According to r²SCAN, CoNbRbS3 (space group P21/m, no. 11) has a shortest Co–S distance of 2.24 Å, a shortest Nb–S distance of 2.42 Å and a shortest Rb–S distance of 3.25 Å.
According to r²SCAN, Rh7Sc4Si6 (space group Im-3m, no. 229) has a shortest Rh–Si distance of 2.46 Å and a shortest Sc–Rh distance of 2.83 Å.
At the r²SCAN+rVV10 level, AuNb8Se20 (space group C2/m, no. 12) shows a d_NN(Se–Se) of 2.36 Å, a shortest Au–Se distance of 2.47 Å and a shortest Nb–Se distance of 2.55 Å.
At the r²SCAN+rVV10 level, Ba6Bi2SbAs (space group P21/c) shows a shortest Ba–As distance of 3.20 Å, a shortest Ba–Sb distance of 3.37 Å and a shortest Ba–Bi distance of 3.51 Å.
According to r²SCAN+U+rVV10, MnMoO4 (manganese(II) molybdate) (space group I-4, no. 82) has a shortest Mo–O distance of 1.76 Å and a shortest Mn–O distance of 2.00 Å.
At the r²SCAN level, Ba2PbOs3O12 (space group Cm) shows a shortest Os–O distance of 1.79 Å, a shortest Pb–O distance of 2.47 Å and a shortest Ba–O distance of 2.63 Å.
According to r²SCAN, Mg5Pt6Y (space group P2/m, no. 10) has a shortest Mg–Pt distance of 2.73 Å and a shortest Y–Pt distance of 2.84 Å.
According to r²SCAN, Al4CoMg (space group Pmma, no. 51) has a shortest Co–Al distance of 2.32 Å and a shortest Mg–Co distance of 2.60 Å.
At the r²SCAN level, GaZn2 (space group Cmcm, no. 63) shows a d_NN(Zn–Zn) of 2.57 Å and a shortest Zn–Ga distance of 2.65 Å.
At the r²SCAN level, AgMnSe4Sn (space group Imma, no. 74) shows a shortest Ag–Se distance of 2.56 Å, a shortest Mn–Se distance of 2.60 Å and a shortest Sn–Se distance of 2.69 Å.
At the r²SCAN+rVV10 level, (O2)Bi2F7 (space group C2/m) shows a d_NN(O–O) of 1.18 Å and a shortest Bi–F distance of 2.23 Å.
According to r²SCAN, HfMnNi6 (space group P63/mmc) has a d_NN(Ni–Ni) of 2.41 Å, a shortest Mn–Ni distance of 2.56 Å and a shortest Hf–Ni distance of 2.57 Å.